Computed values

Compound; Space group; Theory; Result
Sr2NiGe3; Fmmm, orthorhombic; r2SCAN; "absorption cross section per particle volume (C_abs/V) for a small sphere immersed in water, 400 to 700 nm 15 μm²/μm³; absorption cross section per particle volume (C_abs/V) for a small sphere immersed in water, 700 to 1350 nm 6.9 μm²/μm³"
K2Fe2NpO6; Cm, monoclinic; r²SCAN+U; "Np 5f electron count per atom (filled states) 3.6; occupied Np 5f band center relative to the valence band maximum -2.53 eV; O 2p electron count per atom (filled states) 4.9; occupied O 2p band center relative to the valence band maximum -3.49 eV"
SrAgCuSe2; C2/m; r2SCAN; "average atomic basin volume of silver from Bader analysis 19.7 Å3; average atomic basin volume of strontium from Bader analysis 19.6 Å3; average atomic basin volume of copper from Bader analysis 15.4 Å3; average atomic basin volume of selenium from Bader analysis 29.4 Å3"
Zr2Ir4GaSi3; P-4m2, tetragonal; r2SCAN; "average atomic basin volume of zirconium from Bader analysis 14.2 Å3; average atomic basin volume of iridium from Bader analysis 22.9 Å3; average atomic basin volume of gallium from Bader analysis 11.6 Å3; average atomic basin volume of silicon from Bader analysis 9.4 Å3"
InSn3Bi; Pnma, orthorhombic; r²SCAN+rVV10; "In 5s electron count per atom (filled states) 1.4; DOS-weighted average of E − E_F over occupied In 5s states -4.91 eV; In 5p electron count per atom (filled states) 1.8; Sn 5s electron count per atom (filled states) 1.6; DOS-weighted average of E − E_F over occupied Sn 5s states -6.68 eV; Sn 5p electron count per atom (filled states) 2.3"
LiTl2AsBr6; R-3, rhombohedral; r²SCAN+rVV10 shifted to the HSE06 gap; "refractive index extrapolated to infinite wavelength 2.32; optical permittivity ε_opt 5.40; real part of the complex refractive index at 589 nm 2.48; double refraction at long wavelengths 0.016; birefringence (λ = 589 nm) 0.008; Abbe number (ν_d) 11"
Cs2YPaS4; P2/m, monoclinic; r²SCAN+rVV10; magnitude of m_s(Pa) with SOC 1.10 μB
La6RhBr10; P-1, triclinic; r²SCAN+rVV10; "EFG V_zz (Rh) 18.7 ×10²¹ V/m²; EFG asymmetry (Rh) 0.12"